DFT results

Ga$_3$As$_2$Sb (P3m1, trigonal), S incorporated on the As sublattice (SAs) (site 1 of 2), 1 in 8 | LDA | theoretical occupied-unoccupied gap: 0.000 eV
ZnSnAsP (Cc, monoclinic) | MACE-MPA-0+D3(BJ) (machine-learned potential) | transverse wave speed c$_T$ in a polycrystalline solid: 2.426 km s⁻¹ | Debye temperature (elastic): 281.2 K
ordered Sc$_{0.6}$Al$_{0.4}$N (110) surface (C2/m, monoclinic), 11.6 Å film | r²SCAN | VBM depth below vacuum: 4.76 eV
MnS (I-4m2, tetragonal), Ga incorporated on the Mn sublattice (GaMn), 1 in 16 | r²SCAN | substitution energy: 1.82 eV
B2 TiOs (Pm-3m), Pt substituting for Os, 1 in 16 | GGA-PBEsol | substitution energy: 0.03 eV
InGaAlP$_3$ (Cm, monoclinic) | PET-OMat-S+D3(BJ) (machine-learned potential) | cell volume per atom: 21.8 A^3/atom
In$_4$Te$_3$ (R-3m, rhombohedral), neutral missing In atom (VIn) (next to 3 In and 3 Te), 28-atom cell, In-rich | r²SCAN (remark: doubtful) | energy of formation: 0.50 eV
SnSi$_2$Ge$_3$ (010) surface (Imm2, orthorhombic), 6.1 Å film, hydrogen-capped | GGA-PBE | slab thickness between the outermost non-H nuclei: 4.255 Å | smallest separation between two non-hydrogen atoms: 2.406 Å
ordered Ge$_{0.25}$Si$_{0.75}$ (R3m, rhombohedral), In incorporated on the Si sublattice (InSi) (next to 3 Ge and 1 Si), under +1.5% of biaxial strain in the (0001) plane ({111} on the underlying cubic axes), 1 in 21 | GGA-PBE | theoretical occupied-unoccupied gap: 0.000 eV
Pt$_6$Li$_3$Pd (Pm, monoclinic) | LAK (remark: doubtful: it includes the strain energy of another functional's geometry) | ΔH$_{mix}$ relative to Pt$_3$Pd$_2$ (R-3m) and Pt$_3$Li$_2$ (R-3m): 0.141 meV per atom
Li$_4$MnFe$_3$As$_4$O$_{16}$ (Pm, monoclinic) | PBE+U (remark: not the ground state) | largest local spin magnetic moment μ$_{spin}$: 4.694 μ_B
Zr2Ta5C7 (C2/m), F substituting for C (site 3 of 4), 1 in 21 | r²SCAN | density of states within about 0.4 eV of the Fermi energy: 0.256 states/eV per atom
CsRbLiInCl6 (R3m) | GGA-PBEsol | average electron effective mass: 0.70 mₑ
CO2 (P3121) | MACE-MPA-0 (machine-learned potential) | E$_{form}$: -0.91 eV atom⁻¹
Mg$_2$ZnO$_3$ (C2/c, monoclinic), Cu incorporated on the Zn sublattice (CuZn), 1 in 6 | GGA-PBE | total magnetic moment per cell: 1 μ_B | largest local spin magnetic moment μ$_{spin}$: 0.570 μ_B
Sb6SSe4Te4 (Cm), sheet, 2 layers | LDA | theoretical band gap: 0.33 eV
YScAl$_2$N$_4$ (11-20) surface (R-3m, rhombohedral), 4.7 Å film | GGA-PBE | VBM depth below vacuum: 3.50 eV
ordered Cd$_{0.8}$Hg$_{0.2}$S$_{0.2}$Se$_{0.8}$ (R3m, rhombohedral) | GGA-PBEsol | minimum optical phonon frequency ω$_{min}$ at the Γ point (imaginary modes negative): 19.11 cm⁻¹
Sc5AlN6 (C2/m), (100) surface, 13.2 Å film | HSE06+D3(BJ) | theoretical smallest direct gap: 1.120 eV
C54 TiGe$_2$ (001) surface (Fddd, orthorhombic), 10.9 Å film | GGA-PBEsol | WF: 4.11 eV
ordered W$_{0.5}$Mo$_{0.5}$O$_3$ (Pmc2$_1$, orthorhombic), ultrathin sheet, 2 layers | HSE06@PBE | theoretical smallest direct gap: 3.196 eV
WAlBi (I4mm, tetragonal), neutral missing W atom (VW), 27-atom cell | AM05 | density of states within about 0.4 eV of the Fermi energy: 0.373 states/eV per atom
PtGe2 (Pnnm) | GGA-PBEsol | density of states within about 0.4 eV of the Fermi energy: 0.361 states/eV per atom
GeSb2Se4, As substituting for Se (next to 3 Sb) in a sheet, under +2.4% of biaxial strain in its plane, 6.25% As | LDA (remark: doubtful) | total magnetic moment per cell: 0.059 μ_B | largest local spin magnetic moment μ$_{spin}$: 0.005 μ_B
tetragonal BaFe$_2$As$_2$ (101) surface (I4/mmm, tetragonal), 3.8 Å film | GGA-PBE (remark: doubtful) | surface energy γ: 1.08 J/m²
CaGe (001) surface (Cmcm, orthorhombic), 11.8 Å film | r²SCAN (remark: doubtful) | density of states within about 0.2 eV of the Fermi energy: 0.206 states/eV per atom
GaAlNP (11-20) surface (P3m1, trigonal), 8.7 Å film | r²SCAN | surface energy γ: 0.39 J/m²
Y3LuAl2O9 (P31m) | SCAN (remark: doubtful: it includes the strain energy of another functional's geometry) | ΔH$_{mix}$ relative to YLuO$_3$ (P3m1) and YAlO$_3$ (P3m1): -75.19 meV per atom
MgAgAs-type YAuPb (110) surface, 4.8 Å film | GGA-PBEsol | conduction band minimum below the vacuum level: 3.49 eV
CoCu$_3$ (Cmcm, orthorhombic) | GGA-PBEsol | lattice parameter along the a axis: 7.202 Å | cell parameter along the b axis: 7.031 Å | c lattice constant: 3.515 Å | crystal density: 9.313 g/cm³ | mean NN distance: 2.436 Å | minimum interatomic distance: 2.322 Å
V$_5$S$_4$ (110) surface (I4/m, tetragonal), 12.5 Å film | GGA-PBEsol | mean NN distance: 2.316 Å | distance between the top and bottom atomic planes of the slab: 10.54 Å | minimum interatomic distance: 2.287 Å
TaWSSe$_3$ (Pm, monoclinic) | GGA-PBEsol | density of states within about 0.4 eV of the Fermi energy: 0.353 states/eV per atom